We ran PBEsol at r2SCAN's lattice on a Ga–H defect pair (Ga_Sn–H_i) in tetragonal rutile SnO2 (charge 0, Cs symmetry) and found that its H–O bond length at the defect is 1.004 Å and its H···O distance from the defect H atom to the nearest acceptor it points toward is 2.018 Å.

When an In atom (neighbours O at 2.02, 2.04, 2.07, 2.18 and 2.40 Å; nearest metal Ga at 2.90 Å; 2.54 Å from the defect) at an O vacancy (charge +2; the missing O was bonded to 1 In and 2 Ga; nearest metals Ga at 2.4 Å, In at 2.5 Å, Ga at 3.4 Å, In at 3.4 Å and Ga at 3.4 Å) in amorphous InGaZnO_x (In/Ga/Zn molar ratio 2/3/1) is calculated with HSE06 ΔSCF on r2SCAN geometries (remark: not checked against measurements; a learned potential made the glass; includes a lasting rearrangement of the glass; without the cell's charged background, about 0.2 eV higher per unit of positive charge), the In 3d core-level binding energy shift relative to the In average in the defect-free film is 0.37 eV.